Simulation summary

WC gives Zr3InCN3 [P4/mmm] (remark: doubtful: it includes the strain energy of another functional's geometry) an energy of mixing from In4CN3 and Zr4CN3 in the Pm-3m structure of 80.79 meV/atom.